{"compound": "Br2Li4O", "space_group": "I4/mmm, No. 139", "system": "uniaxial strain ∥ [110]: +2.25%", "method": "DD-RSH-CAM", "theoretical lowest direct band-gap energy E_dir [eV]": 7.770}
{"compound": "Cd4HgSeTe4", "space_group": "Imm2, No. 44", "method": "PET-OMAD-S (machine-learned potential)", "B0 [GPa]": 41}
{"compound": "Cu2Ti", "space_group": "P4/nmm, No. 129", "method": "PET-MAD-S 1.6 (machine-learned potential)", "formation energy from the elements [eV atom⁻¹]": -0.06}
{"compound": "yttrium(III) selenide", "space_group": "R-3m, No. 166", "system": "keeping the Sc2Se3 lattice", "method": "HSE06+D3", "mean NN distance [Å]": 2.724, "mean distance between the yttrium site and the 6 closest atoms [Å]": 2.796}
{"compound": "LaPdIrGe2", "space_group": "I-4m2", "system": "on the lattice of LaCoIrGe2", "method": "hybrid DFT (HSE06)", "density of electronic states g(E) within roughly 0.2 eV on either side of the Fermi level [states/eV per atom]": 0.522}
{"compound": "CNSi2Zr4", "space_group": "P-3m1, No. 164", "method": "DFT (r2SCAN)", "cell length a [Å]": 3.294, "lattice parameter c [Å]": 13.49, "D_calc [g/cm3]": 5.859, "mean NN distance [Å]": 2.426, "distance from zirconium to the closest atom in its first coordination shell [Å]": 2.286, "maximum first-shell bond length around zirconium [Å]": 2.304}
{"compound": "MoTi3", "space_group": "Imma, No. 74", "method": "EAM (force field)", "remark": "doubtful: it relaxed to a cell whose proportions differ from the given one's by over 8%", "B0 [GPa]": 136}
{"compound": "LaMoN3", "space_group": "Cmcm, No. 63", "method": "r2SCAN+SOC", "V/N [Å^3/atom]": 15.2}
{"compound": "YScGa2", "space_group": "Amm2", "method": "SevenNet-0 (machine-learned potential)", "softest optical mode frequency at q = 0 (negative if unstable) [1/cm]": 87.19}
{"compound": "BaGa3H3Sn3Sr2", "space_group": "R3, No. 146", "method": "DFT (r2SCAN)", "hole effective mass mh* harmonically averaged over directions [m_0]": 0.083}
{"compound": "AlLa2Te", "space_group": "Cmcm, No. 63", "method": "DFT-PBEsol", "Debye temperature (elastic) [K]": 226.4}
{"compound": "InGa3N4", "space_group": "R3m", "system": "+2.25% shear strain between [1-100] and [11-20]", "method": "hybrid DFT (HSE06)", "remark": "without LO-TO splitting", "top zone-centre optical mode [1/cm]": 739}